First-principles data

One N2 molecule in GeO2 with an amorphous structure (at one cell's bottleneck, in a ring of 8 Ge and 8 O atoms, centred 1.38 Å from the nearest atom of the undisturbed glass, closest contact N to O 2.63 Å) was studied in PBE0-D3(BJ) on r2SCAN+rVV10 geometries (remark: not checked against measurements; a learned potential made the glass; bonds of the glass change), where its barrier to permeation (highest point of the easiest path through the glass, relative to the free gas) equals 1.50 eV and its barrier to diffusion (highest point of the easiest path through the glass, relative to the lowest site) equals 1.82 eV.
One HF molecule in As2Se3 with an amorphous structure (diffusion bottleneck in a single cell, its center 2.24 Å from the closest atom of the guest-free glass, closest contact d(H–Se) = 2.04 Å) was studied in r2SCAN+rVV10 (remark: not checked against measurements; a learned potential made the glass; a lower path may be missing), where its barrier to permeation (highest point of the easiest path through the glass, relative to the free gas) equals 0.28 eV, its barrier to diffusion (highest point of the easiest path through the glass, relative to the lowest site) equals 0.81 eV and its zero-point correction to the barrier to permeation equals 0.04 eV.
One triplet O2 molecule in Sc2O3 with an amorphous structure (at one cell's bottleneck, in a ring of 4 Sc and 4 O atoms, centred 1.1 Å from the nearest atom of the undisturbed glass, closest contact O to Sc 2.21 Å) was studied in r2SCAN+rVV10 (remark: not checked against measurements; a learned potential made the glass; bonds of the glass change; the search can miss sites where the gas takes an electron or reacts; for the intact gas, which may also react with the glass; the gas is partly an ion, which semilocal DFT favours; some of the gas's spin passes to the glass; one of the path's saddles is unconfirmed, so the barrier may be too low; a lower path may be missing), where its barrier to permeation (highest point of the easiest path through the glass, relative to the free gas) equals 3.11 eV, its barrier to diffusion (highest point of the easiest path through the glass, relative to the lowest site) equals 2.51 eV and its zero-point correction to the barrier to permeation equals 0.04 eV.
Within r2SCAN on r2SCAN+rVV10 geometries, one triplet O2 molecule in GeS2 with an amorphous structure (at one cell's bottleneck, in a ring of 9 Ge and 9 S atoms, centred 2.48 Å from the nearest atom of the undisturbed glass, closest contact O to S 3.00 Å) (remark: not checked against measurements; a learned potential made the glass; the search can miss sites where the gas takes an electron or reacts; the top is approximate, as no saddle converged) is found to have a barrier to permeation (highest point of the easiest path through the glass, relative to the free gas) of 0.34 eV and a barrier to diffusion (highest point of the easiest path through the glass, relative to the lowest site) of 0.43 eV.
Within rev-vdW-DF2 on r2SCAN+rVV10 geometries, one He atom in amorphous SiOₓ with x = 1.75 (modelled as Si40O70) (at one cell's bottleneck, in a ring of 10 Si and 9 O atoms, centred 2.19 Å from the nearest atom of the undisturbed glass, closest contact He to O 2.36 Å) (remark: not checked against measurements; the glass is a bond-switching model) is found to have a barrier to permeation (highest point of the easiest path through the glass, relative to the free gas) of 0.32 eV and a barrier to diffusion (highest point of the easiest path through the glass, relative to the lowest site) of 0.37 eV.